{"compound": "SnO5S", "space_group": "C2/c", "method": "the Bethe-Salpeter equation (on r²SCAN's bands)", "S1 exciton binding energy (BSE) [eV]": 1.168, "singlet–triplet energy gap ΔEST [meV]": 342.9, "polarization-maximized oscillator strength of the lowest bright excitonic transition [per nm³]": 1.8, "total oscillator strength of the lowest bright exciton [per nm³]": 0.59, "energy difference ΔE between the first non-dark singlet state and the lowest singlet state [meV]": 331, "energy of the first bright exciton relative to the lowest singlet exciton [meV]": 331}
{"compound": "InBrF2", "space_group": "C2/m", "method": "the Bethe-Salpeter equation (on r²SCAN's bands)", "S1 exciton binding energy (BSE) [eV]": 0.916, "singlet–triplet energy gap ΔEST [meV]": 277.5, "polarization-maximized oscillator strength of the lowest bright excitonic transition [per nm³]": 1.06, "total oscillator strength of the lowest bright exciton [per nm³]": 0.35, "energy difference ΔE between the first non-dark singlet state and the lowest singlet state [meV]": 110, "energy of the first bright exciton relative to the lowest singlet exciton [meV]": 110}
{"compound": "TaLiO2", "space_group": "P63/mmc", "method": "the Bethe-Salpeter equation (on r²SCAN's bands)", "S1 exciton binding energy (BSE) [eV]": 0.197, "singlet–triplet energy gap ΔEST [meV]": 65.4, "polarization-maximized oscillator strength of the lowest bright excitonic transition [per nm³]": 3.0, "total oscillator strength of the lowest bright exciton [per nm³]": 2.03, "energy difference ΔE between the first non-dark singlet state and the lowest singlet state [meV]": 0.000, "energy of the first bright exciton relative to the lowest singlet exciton [meV]": 0.000}
{"compound": "LiCsBrCl", "space_group": "P4/nmm", "method": "the Bethe-Salpeter equation (on r²SCAN's bands)", "S1 exciton binding energy (BSE) [eV]": 0.895, "energy of the first bright exciton relative to the lowest singlet exciton [meV]": 0.000, "energy difference ΔE between the first non-dark singlet state and the lowest singlet state [meV]": 0.000, "total oscillator strength of the lowest bright exciton [per nm³]": 6.92, "polarization-maximized oscillator strength of the lowest bright excitonic transition [per nm³]": 10.38, "singlet–triplet energy gap ΔEST [meV]": 267.7}
{"compound": "RbZnBr3", "space_group": "Cmc21", "system": "gap: HSE06", "method": "the Bethe-Salpeter equation (on r²SCAN's bands)", "S1 exciton binding energy (BSE) [eV]": 0.615, "energy of the first bright exciton relative to the lowest singlet exciton [meV]": 0.000, "energy difference ΔE between the first non-dark singlet state and the lowest singlet state [meV]": 0.000, "total oscillator strength of the lowest bright exciton [per nm³]": 1.76, "polarization-maximized oscillator strength of the lowest bright excitonic transition [per nm³]": 5.3, "singlet–triplet energy gap ΔEST [meV]": 294.9}
{"compound": "(CH3NH3)2ZnBr4", "space_group": "Cmce", "method": "the Bethe-Salpeter equation (on r²SCAN's bands)", "S1 exciton binding energy (BSE) [eV]": 0.922, "energy of the first bright exciton relative to the lowest singlet exciton [meV]": 237, "energy difference ΔE between the first non-dark singlet state and the lowest singlet state [meV]": 237, "total oscillator strength of the lowest bright exciton [per nm³]": 0.67, "polarization-maximized oscillator strength of the lowest bright excitonic transition [per nm³]": 2.02, "singlet–triplet energy gap ΔEST [meV]": 182.3}
{"compound": "NbAs3O8", "space_group": "Pc", "method": "the Bethe-Salpeter equation (on r²SCAN's bands)", "S1 exciton binding energy (BSE) [eV]": 0.473, "singlet–triplet energy gap ΔEST [meV]": 103.3, "energy difference ΔE between the first non-dark singlet state and the lowest singlet state [meV]": 0.000, "energy of the first bright exciton relative to the lowest singlet exciton [meV]": 281}
{"compound": "Al2BiNdO6", "space_group": "Imm2", "method": "the Bethe-Salpeter equation (on r²SCAN's bands)", "S1 exciton binding energy (BSE) [eV]": 0.270, "polarization-maximized oscillator strength of the lowest bright excitonic transition [per nm³]": 5.4, "total oscillator strength of the lowest bright exciton [per nm³]": 1.80, "energy difference ΔE between the first non-dark singlet state and the lowest singlet state [meV]": 0.000, "energy of the first bright exciton relative to the lowest singlet exciton [meV]": 0.000}